Calculations on a free-standing (111) slab of polar orthorhombic (Pca21) ZrO$_2$ with 5 cation layers (c as the polar axis, uptake of 2 H$_2$O per surface in a 46 Å² cell) with r²SCAN on r²SCAN+rVV10 geometries (remark: not checked against measurements) yield a parent-crystal ΔE vs. bulk monoclinic (P21/c) of 50.0 meV per cation.
Calculations on a free-standing (001) slab of tetragonal (P42/nmc) HfO$_2$ with 6 cation layers (indexed with a = 3.6 Å, b = 3.6 Å, c = 5.2 Å, O adatoms in a peroxo configuration, 1 per 25 Å² cell on each face) with HSE06 on r²SCAN+rVV10 geometries (remark: not checked against measurements) yield a parent-crystal ΔE vs. bulk monoclinic (P21/c) of 154.7 meV per cation.